formula	symmetry	case	method	remark	result
interstitial O2 in amorphous In-Ga-O (In:Ga = 1:2)	-	cavity-adjacent position occupied in the 0 charge state by spin-triplet O2, both O atoms uncoordinated by metal	HISS	a learned potential made the glass; not checked against measurements, and a related check on crystals missed; one site in one model	charge-state transition level (0/-2) under the CBM 1.35 eV; charge-state transition level (0/-1) under the CBM 1.48 eV; charge-state transition level (-1/-2) under the CBM 1.22 eV
surface reaction cyclo[CCHCH2CH(O)CHCH](ads) → cyclo[CCHCHCH(O)CHCH](ads) + H(ads) on Ru(10-15)	-	-	harmonic transition-state theory on RPBE//rev-vdW-DF2	-	log10 of the forward rate coefficient in s⁻¹ at 200 °C 9.1; log10 of the forward rate coefficient in s⁻¹ at 300 °C 9.8; log10 of the forward rate coefficient in s⁻¹ at 400 °C 10.3; log10 of the reverse rate constant in s⁻¹ at 300 °C, per site at unit coverages 3.6
Al(N(CH3)3) adsorbed on Al-terminated γ-TiAl(110)	-	-	rev-vdW-DF2	this method missed its lab check	E_f (vs. Al(s), CH4(g), NH3(g), H2(g)) 1.55 eV
CHNH2* → CNH2* + H* on Mo(111)	-	-	harmonic transition-state theory on RPBE//rev-vdW-DF2	-	log10 of the forward rate coefficient in s⁻¹ at 200 °C 10.2; log10 of the forward rate coefficient in s⁻¹ at 300 °C 10.6; log10 of the forward rate coefficient in s⁻¹ at 400 °C 11.0; log10 of the reverse rate constant in s⁻¹ at 300 °C, per site at unit coverages 5.3
gas-phase reaction Ti(OEt)4 + H2 → TiH(OEt)3 + EtOH	-	-	ωB97M-V//PBE0-D3(BJ)	not checked against measurements	molar enthalpy of reaction, Δ_rH_m, at 298 K 131.1 kJ mol⁻¹; reaction Gibbs free energy at 298 K and 1 bar 116 kJ mol⁻¹; reaction Gibbs free energy at 500 K and 1 bar 103 kJ mol⁻¹; reaction Gibbs free energy at 700 K and 1 bar 91 kJ mol⁻¹
H-passivated Si(100)-2×1 surface made up of H–Si–Si–H dimers	-	band of the bend of SiH bonded to three Si (2 modes per cell) at the reacting site after the step Si-H* + HfBr4 → Si-HfBr3* + HBr, computational cell 1.2 nm² in area	r2SCAN+rVV10	the product may have lower forms	intensity-weighted mean harmonic frequency 614 cm⁻¹; harmonic frequency of the deuterated isotopologue (D replacing H) 455 cm⁻¹
the gas-phase dissociation TiCl4(NMe3) → TiCl4 + NMe3	-	-	r2SCAN-D4//ωB97X-D3(BJ)	not checked against measurements	bond dissociation energy D_0 0.66 eV
BAs (boron arsenide)	F-43m	antiphase boundary with (110) as its boundary plane, with lateral offset from the ideal structure, compressive in-plane strain of 2% along both axes	HSE06 on r2SCAN geometries	not checked against measurements	fault energy per unit area 369 mJ/m²
the gas-phase dissociative ionization e⁻ + HfI4 → HfI3⁺ + I + 2 e⁻	-	-	ωB97M-V//ωB97X-D3(BJ)	not checked against measurements	thermochemical onset at 0 K 10.97 eV
baddeleyite-type hafnia	-	manganese interstitial defect	r2SCAN meta-GGA	this charge state isn't settled	d_min(Mn–O), q = +1 1.94 Å
the gas-phase reaction CuMe → Cu + Me	-	-	r2SCAN-D4//PBE0-D3(BJ)	-	bond dissociation enthalpy at 298 K 242.7 kJ mol⁻¹
vapor-phase oxidative addition (OA) step RhCl(CO) + CH3OH → RhH(CH3O)Cl(CO)	-	-	transition-state theory with Eckart tunneling on CCSD(T)//ωB97X-D3(BJ)	the same calculation in ωB97M-V missed its lab check on rates; needs a change of spin, so may be far slower; may be far slower at low pressure; its basis overbinds saddles with such heavy atoms, so the barrier is probably too low	log10 k (k in cm³ molecule⁻¹ s⁻¹, 100 °C, singlet path, high-pressure limit) -15.9; log10 k (k in cm³ molecule⁻¹ s⁻¹, 200 °C, singlet path, high-pressure limit) -15.5; log10 k (k in cm³ molecule⁻¹ s⁻¹, 300 °C, singlet path, high-pressure limit) -15.2; log10 k (k in cm³ molecule⁻¹ s⁻¹, 400 °C, singlet path, high-pressure limit) -15.0
gaseous C2HCl3⁺	-	doublet, cation of: trichloroethylene	ωB97X-D3(BJ)	-	Hirshfeld spin density on the CH group 0.31; Hirshfeld spin on the C not bound to H 0.21
amorphous Si-O-C network in which 9% of the atoms are C and none are H (model stoichiometry Si42C10O64)	-	reaction Si-C + HF → Si-F + H-C of one molecule with one Si-C bond, scission of one typical 1.89 Å bond, first shell of attacked Si: 2 O + 2 C, of departing C: 4 Si, Si–C–Si angles involving this bond 82°, 112° and 120°	rev-vdW-DF2 on r2SCAN+rVV10 geometries	barely checked against measurements; the glass is a bond-switching model; probably about 0.2 eV too low, to judge by coupled cluster on molecules	saddle-point energy (isolated molecule + pristine glass taken as zero) 1.99 eV; Ea (from the molecule's lowest state next to the bond) 2.27 eV
isolated N⁰–Sc⁰ atom pair	-	spin-polarized (unrestricted), lowest state found	scalar-relativistic r2SCAN	spin-contaminated, so the true ground state's may differ	N↑ − N↓ at 0.4 Å separation 0.00; N↑ − N↓ at 0.45 Å separation 0.00; N↑ − N↓ at 0.8 Å separation 0.00; N↑ − N↓ at 0.9 Å separation 0.00; N↑ − N↓ at 1 Å separation 0.00
amorphous In-Ga-Zn-O (In:Ga:Zn = 4:1:1)	-	Zn atom (bonded to 5 O; 3.89 Å from the defect) at interstitial H (charge -1; as H on metal; nearest metals Zn at 1.7 Å, Ga at 1.7 Å, Zn at 2.3 Å, Zn at 2.7 Å and Ga at 3.1 Å)	r2SCAN meta-GGA	not checked against measurements; a learned potential made the glass; usually not the lowest form at this charge; without the cell's charged background, about 0.2 eV higher per unit of positive charge; with the core hole its sign may differ	Zn 1s binding energy shift without final-state effects, relative to the Zn average in the defect-free film 0.27 eV; initial-state Zn 1s core-level binding energy shift relative to the same atom in the defect-free structure -0.03 eV
wurtzite zinc(II) oxide	P63mc	substitutional nickel impurity at the zinc site, charge +1, spin 3/2, about C3v symmetry, nucleus: Ni with 4 O at 1.86 to 1.87 Å, part of the defect and with the most spin	HSE06 hybrid DFT	-	Voronoi spin population of the atom 2.116 electrons; integrated s spin density inside the atomic PAW sphere -0.004 electrons; local p-channel spin population (PAW-sphere projection) 0.036 electrons; d-orbital spin population in the atom's PAW sphere 2.020 electrons
hydrogen-passivated Ge(100)-2×1 surface with one hydrogen atom on each dimer atom	-	etch step (*Ge)2(*GeH)GeH + HF(g) + HF(g) → (*Ge)2(*GeH)GeF + HF(g) + H2(g) (HF replacing H, with a second HF as the proton's relay), simulation box with 1.28 nm² in-plane area	transition-state theory on HSE06-D3(BJ)//r2SCAN+rVV10	r2SCAN+rVV10 missed its lab check on barriers	log10 of the forward rate constant (s⁻¹) at 25 °C, starting from the adsorbed reactant -7.5; log10 of the forward rate constant (s⁻¹) at 250 °C, starting from the adsorbed reactant 1.1; log10 of the forward rate constant (s⁻¹) at 600 °C, starting from the adsorbed reactant 5.6
silanol-terminated SiO2(101) in the α-cristobalite structure, αOH = 4.9 OH/nm² (single silanols only)	-	reaction O-Hf(NEtMe)3* + iPrOH → O-Hf(NEtMe)2(OiPr)* + HNEtMe (co-reactant's ligand exchange; following O-H* + Hf(NEtMe)4 → O-Hf(NEtMe)3* + HNEtMe; the grafted Hf is bonded to one O and one OH of the surface), slab model with a 1.63 nm² lateral cell	r2SCAN+rVV10	this method missed its lab check on barriers; the saddle covers only part of the step	Ea from the adsorbed state 0.30 eV; TS energy vs. separated reactants -0.73 eV; reverse barrier from the adsorbed products 0.41 eV; overall kinetic barrier for reaction and desorption (largest cumulative climb between any state and a later one) 0.67 eV
tetragonal BaTiO3	P4mm	Co on Ti's site, with the pure elements as reservoirs	HSE06 hybrid DFT	the perfect host is probably unstable at 0 K; a hybrid suits this metal reservoir poorly; not checked against measurements	formation energy with the Fermi level at midgap 6.11 eV; thermodynamically stable charge state at EF = E_VBM + Eg/2 -2 e; energy of formation for net charge +3 with the electron chemical potential at the VBM 6.21 eV; energy of formation for net charge -1 with the electron chemical potential at the VBM 8.23 eV; energy of formation for net charge -2 with the electron chemical potential at the VBM 9.48 eV; energy of formation for net charge -3 with the electron chemical potential at the VBM 12.75 eV
intermediate in the aqueous cleavage of the Ge-Ge bond of GeH2(GeH3)-GeH3 (a cluster model of germanium) by water	-	3 further explicit waters, in pure water, direct path with no adduct; at this point: with the bond broken and a new group on the center	B3LYP-D4/C-PCM	-	distance between the central Ge and the leaving Ge 4.295 Å; d(Ge–O) of the new bond 1.905 Å; angle of the new bond relative to the bond to the leaving group 42 deg
tetragonal P42/nmc HfO2 with C substituting 3.12% of the cations	-	zero external stress, random alloy modelled by one Hf31CO64 SQS	DFT-LDA	the same calculation in r2SCAN+rVV10 missed its lab check; the tetragonal cell is distorted, and is tetragonal only on average	mean static relative permittivity at constant strain 27.4; minimum principal value of the static relative permittivity tensor at fixed strain 20.1; median principal value of the static relative permittivity tensor, constant strain 29.2; largest eigenvalue of the static dielectric tensor at fixed strain 32.8
a-Si3N4 surface bearing 4.3 NH2 groups and 4.3 NH groups per nm²	-	reaction [C2H3O2]* + MoCl5 → Cl* + [C2H3O2]MoCl4 at a full inhibitor layer of acetic acid (bound by AcOH + NH2* → C2H3O2* + NH3; 4.3 per nm²), less one molecule per cell,, 1.16 nm² of surface per supercell	r2SCAN+rVV10	not checked against measurements; its edge-sharing tetrahedra may be unusually reactive; its electronic state is in doubt; one patch of a glass that a learned potential made; the slab has a lower form	reaction energy to the adsorbed products, relative to the separated reactants -0.28 eV
T-phase (P42/nmc) Hf0.5Zr0.5O2 (112) film with 3 layers of metal ions and vacuum on both sides	-	clean symmetry-constrained slab with alternating Hf and Zr planes, indexed to a 3.6 Å × 3.6 Å × 5.2 Å cell	r2SCAN+rVV10	not checked against measurements; keeps its phase only while its symmetry is held	surface energy σ (mean of both faces) 2.13 J/m²; E − E(bulk monoclinic P21/c) 1717.9 meV per cation; energy relative to the most stable structure found for this film 254 meV per cation; magnitude of the vacuum potential step across the slab 0.00 eV